| Crystal | Space group | Theory | Total magnetic moment per atom [μB/atom] |
|---|---|---|---|
| K3NaCu2As2 (potassium sodium copper arsenide) | Pmm2, No. 25 | r2SCAN meta-GGA | 0.00 |
| Tl2Cu3O4 (thallium copper oxide) | C2/m, No. 12 | r²SCAN+rVV10 | 0.00 |
| Li3SbS4 | P-43m, No. 215 | DFT (PBE) | 0.00 |
| Fe3Ni | Fm-3m | DFT (PBE) | 2.16 |